Simulation summary

| formula | symmetry | method | remark | result |
|---|---|---|---|---|
| Nb₂Mn₃Ni | P6₃/mmc | r²SCAN+DMFT at 600 K with a fixed double counting, paramagnetic, with an assumed rate for phonons | with mostly assumed scattering | ρ_DMFT(600 K) 78 μΩ-cm; S(600 K) from paramagnetic DMFT 4 uV/K |
| ordered FeGa₀.₂₅Al₀.₇₅ | Pmmm | r²SCAN+DMFT at 600 K with a fixed double counting, paramagnetic, with an assumed rate for phonons | - | ρ_DMFT(600 K) 98 μΩ-cm; S (DMFT, 600 K) -4.7 uV/K |
| orthorhombic MnNiGe | Pnma | r²SCAN+DMFT at 600 K with a fixed double counting, paramagnetic, with an assumed rate for phonons | - | ρ_DMFT(600 K) 191 μΩ-cm; S(600 K) from paramagnetic DMFT 3 uV/K |